Compound, Space group, System, Functional, Remark, Result
Ge3Si11C2, P1, "P substituting for C (next to 4 Si), 1 in 4", PET-OMAD-S (machine-learned potential), -, ΔE_sub -1.33 eV
palladium cobalt germanide PdCo2Ge2, #127, "(100) face, thickness t = 6.8 Å", DFT-HSE06, doubtful: it includes the strain energy of another functional's geometry, E_surf 0.52 J m-2